Calculated properties

r2SCAN on HSE06 geometries gives a pair made of a Ga-site vacancy and substitutional Sc on the Ga site (VGa–ScGa) in gallium nitride (charge state 0, total spin 3/2, point group approx. Cs) a total spin-up minus spin-down population of the Ga atoms of -0.05 electrons, a total spin-up minus spin-down population of the N atoms of 3.05 electrons and a total spin-up minus spin-down population of the Sc atoms of 0.00 electrons. r2SCAN on HSE06 geometries predicts that a pair made of a Ga-site vacancy and substitutional Si on the Ga site (VGa–SiGa) in gallium phosphide (q = -1, S = 1/2, approximately C1 symmetry) has a total spin-up minus spin-down population of the Ga atoms of 0.08 electrons, a total spin-up minus spin-down population of the P atoms of 0.92 electrons and a total spin-up minus spin-down population of the Si atoms of 0.00 electrons. DFT-HSE06 gives substitutional vanadium on the Ga site in monoclinic gallium oxide (defect charge +1, S = 1/2, Ga position (6 × O, d<sub>avg</sub> = 2.00 Å), ~Cs point symmetry) a total spin-up minus spin-down population of the Ga atoms of 0.02 electrons, a total spin-up minus spin-down population of the O atoms of -0.01 electrons and a total spin-up minus spin-down population of the V atoms of 0.99 electrons. DFT-HSE06 predicts that a pair made of substitutional S on the O site and substitutional Ga on the Si site (SO–GaSi) in quartz (silica) [P3<sub>2</sub>21] (q = +2, S = 1/2, approximately C1 symmetry) has a total spin-up minus spin-down population of the Ga atoms of 0.00 electrons, a total spin-up minus spin-down population of the O atoms of 0.28 electrons, a total spin-up minus spin-down population of the S atoms of 0.72 electrons and a total spin-up minus spin-down population of the Si atoms of 0.00 electrons. DFT-HSE06 predicts that substitutional Ga on the Mg site (GaMg) in magnesium oxide (q = 0, S = 1/2, near-Oh symmetry) (remark: this charge is never the stable one) has a total spin-up minus spin-down population of the Ga atoms of 0.38 electrons, a total spin-up minus spin-down population of the Mg atoms of 0.10 electrons and a total spin-up minus spin-down population of the O atoms of 0.52 electrons. DD-PBE0 on HSE06 geometries gives a pair made of an O-site vacancy and substitutional Ga on the Hf site (VO–GaHf) in ordered Hf<sub>0.5</sub>Zr<sub>0.5</sub>O<sub>2</sub> [Pc] (ferroelectric orthorhombic phase with alternating (001) planes of Hf and Zr, q = -2, S = 1/2, at the O site neighboring 2 Hf and 1 Zr at 2.11 Å on average, near-C1 symmetry) a total spin-up minus spin-down population of the Ga atoms of 0.23 electrons, a total spin-up minus spin-down population of the Hf atoms of 0.13 electrons, a total spin-up minus spin-down population of the O atoms of 0.31 electrons and a total spin-up minus spin-down population of the Zr atoms of 0.32 electrons. DFT-HSE06 gives a pair made of substitutional Mo on the In site and substitutional Ga on the In site (MoIn–GaIn) in bixbyite indium oxide (charge +1, spin 1, on the In site with 6 O at a mean 2.18 Å and the In site with 6 O at a mean 2.19 Å, about C1 symmetry) a total spin-up minus spin-down population of the Ga atoms of 0.01 electrons, a total spin-up minus spin-down population of the In atoms of 0.05 electrons, a total spin-up minus spin-down population of the Mo atoms of 1.63 electrons and a total spin-up minus spin-down population of the O atoms of 0.31 electrons. PBEsol on HSE06 geometries gives Mg on Zn's site next to W on In's site in InGaZnO4 [P2/m] (Ga and Zn ordered in rows, charge +1, spin 1, on the In site with 6 O at a mean 2.19 Å, about C1 symmetry) (remark: sensitive to the k-mesh) a total spin-up minus spin-down population of the Ga atoms of 0.02 electrons, a total spin-up minus spin-down population of the In atoms of 0.13 electrons, a total spin-up minus spin-down population of the Mg atoms of 0.00 electrons, a total spin-up minus spin-down population of the O atoms of 0.51 electrons, a total spin-up minus spin-down population of the W atoms of 1.32 electrons and a total spin-up minus spin-down population of the Zn atoms of 0.02 electrons.